formula; space group; case; functional; remark; net spin on the atom (in its Voronoi cell) [electrons]
alpha-quartz germanium(IV) oxide; P3_121; nearest-neighbor Y_Ge–H_i pair, charge +1, spin 1/2, about C1 symmetry, nucleus: Y with 7 O at 2.01 to 3.03 Å, part of the defect, 3.03 Å from the atom with the most spin; r2SCAN on HSE06 geometries; a lower, rearranged state exists; -0.002